1. Mn<sub>16</sub>PbGe (space group C2/m, #12): DFT-PBEsol lowest q = 0 optical phonon frequency ν<sub>opt</sub> (minus sign if imaginary) 78.81 1/cm
2. TaZrSe<sub>2</sub> (space group P6<sub>3</sub>/mmc, #194): DFT-PBEsol heat of formation -0.6 eV per atom
3. TiWIrCu (space group Pm, #6), lattice parameters set to TiWNiCu values: DFT (r2SCAN) average nearest-neighbor distance ⟨d<sub>NN</sub>⟩ 2.558 angstrom, mean distance between the Ir site and its first-shell neighbors 2.706 angstrom
4. ilmenite CdSnO3 (space group R-3), -2% uniaxial strain along [11-20]: hybrid DFT (HSE06) computed minimum direct energy gap 2.893 eV, ΔE vs. the undeformed cell 2.902 meV atom⁻¹, uniaxial stress (tension positive) -3.502 GPa [experimental value: unstrained CdSnO3 (ilmenite, R-3): band gap 3.07 eV]